DFT results

compound, space group, case, functional, remark, result
InTe₅, "Cm, #8", -, r2SCAN+rVV10, -, shear modulus 5 GPa; Young's modulus 15 GPa
Nd₃Si₆N₁₁, "P4bm, #100", -, r2SCAN, -, bulk modulus 162 GPa
M-YTaO4, C2/c, -, DD-r2SCANH with spin-orbit coupling, -, excess of the least direct gap over the band gap by DD-r2SCANH 0.16 eV
CoGaSn, "F-43m, #216", -, the RPA on formation and cohesion (on r2SCAN's orbitals), from ferromagnetic hcp Co and white Sn, formation energy by the RPA -0.13 eV per atom
Li₄Ti₃Nb₂V₃O₁₆, "Cm, #8", -, r2SCAN, -, volume 10.4 Å³ per atom
PrCuO2, R-3m, -, HSE06, 4f levels left out, computed band gap 3.75 eV
(112) Ti₅In₂ surface, "C2/m, #12", -, r2SCAN, -, surface energy 1.55 J/m²
Cr3Si, Pm-3n, (110) surface, r2SCAN, -, surface energy 2.57 J/m²
(101) CaCu₂Si surface, "Pnma, #62", -, r2SCAN, "on (101), with the saddle 0.64 eV below the gas", barrier to splitting gaseous H2O in r2SCAN 0.00 eV
(221) A15 V₃As surface, "Pm-3n, #223", -, PBEsol, -, surface energy 2.62 J/m²
Tl₂₄Mg₃SnCl₃₂, "Pm-3m, #221", -, HSEsol, -, formation energy -1.17 eV per atom
K2MgHfO4, P2/m, "neutral O vacancy, O-rich", r2SCAN, -, formation energy 7.05 eV